DFT results

Crystal, Symmetry, Case, Method, Remark, Result
Na2ClBr, R-3m, +2% biaxial strain parallel to (10-10), PBE, -, "lowest optical-branch frequency at the BZ center (negative for an imaginary mode) 76.86 1/cm; ε_∞ (isotropic average) 2.646; n_avg (long-wavelength limit, mean over directions) 1.627"
LaZnSbO, P4/nmm, -, B3LYP, -, computed energy band gap 1.0 eV
Zr3CN2, C2/m, +3% uniaxial strain along [100], rSCAN, -, density of electronic states g(E) within roughly 0.4 eV on either side of the Fermi level 0.289 states/eV per atom
YBa2NbO6, P4/mmm, -, PBEsol, -, elastic modulus C44 57.55 GPa
LiMg, P4/mmm, -, PET-MAD-S 1.6 (machine-learned potential), doubtful, compression modulus 26 GPa
Cu3TaSe2S2, Cmm2, -, r2SCAN, -, ΔE_f -0.7 eV per atom
Mg4S2SeTe, P3m1, -, LDA, -, ΔE_f -1.2 eV per atom
MgHgZnTe3, P3m1, -4.5% biaxial strain parallel to (0001), PBE+D3, -, cell volume per atom 31 Å³ per atom